First-principles data

Q: What does DFT (LDA) give for TaNb5N6 (space group C2/m, monoclinic)?
A: The heat of formation is -1.4 eV atom⁻¹.

Q: What does WC give for HfZr (space group P-6m2, hexagonal) (remark: doubtful: it includes the strain energy of another functional's geometry)?
A: The heat of formation is 0.0 eV atom⁻¹.

Q: What does r2SCAN+D3(BJ) give for Hg2Cd4Se3Te3 (space group P3m1, trigonal)?
A: The heat of formation is -0.5 eV atom⁻¹.

Q: What does PBE+D3 give for MgZn2O3 (space group P3m1, trigonal) (P3m1 configuration, 17% heteroatomic pairs)?
A: The heat of formation is -1.9 eV atom⁻¹.

Q: What does PET-MAD-S 1.6 (machine-learned potential) give for Sn2Si3Ge5 (space group I-4m2)?
A: The heat of formation is 0.1 eV atom⁻¹.

Q: What does DFT-PBEsol give for SiZr2TiO8 (space group I-4)?
A: The heat of formation is -3.3 eV atom⁻¹.

Q: What does DFT-PBEsol give for Pb2ZrTaO6 (space group P4/mmm, tetragonal)?
A: The heat of formation is -2.3 eV atom⁻¹.

As measured, HfO2 (phase not stated) has a formation enthalpy of -1113 kJ/mol (298 K).
Task: estimate the DFT-PBE result for cubic hafnium dioxide (remark: doubtful: it includes the strain energy of another functional's geometry).
Answer: heat of formation -3.4 eV atom⁻¹

Q: What does PBE+U give for chromium(III) tantalate (CrTaO4) (space group I41md, tetragonal)?
A: The heat of formation is -3.0 eV atom⁻¹.

Task: estimate the PBEsol+D3 result for In4Se3S (space group P3m1, trigonal).
Answer: heat of formation -0.5 eV atom⁻¹

Q: What does MACE-MPA-0 (machine-learned potential) give for LaAgTi2O6 (space group P4/mmm, tetragonal)?
A: The heat of formation is -2.9 eV atom⁻¹.

Task: estimate the DFT (LDA) result for monostrontium ruthenate (SrRuO3) (space group P4/mbm, tetragonal) (remark: doubtful: it includes the strain energy of another functional's geometry).
Answer: heat of formation -2.2 eV atom⁻¹

Q: What does SevenNet-0 (machine-learned potential) give for Ce4AuPdCu2 (space group Pmmm) (remark: doubtful: it relaxed to a cell whose proportions differ from the given one's by over 8%)?
A: The heat of formation is -0.3 eV atom⁻¹.

Q: What does BLYP give for hafnium zirconate (HfZrO4) (space group P-4m2, tetragonal)?
A: The heat of formation is -3.6 eV atom⁻¹.

Q: What does DFT-PBEsol give for BaCaAl8 (space group Cmmm)?
A: The heat of formation is -0.2 eV atom⁻¹.

Measurements on CoAl4 (γ) find a formation enthalpy of -161 kJ/mol, or -0.334 eV/atom.
Task: estimate the DFT-PBE result for CoAl4 (space group I4/m, tetragonal) (remark: doubtful: it includes the strain energy of another functional's geometry).
Answer: heat of formation -0.2 eV atom⁻¹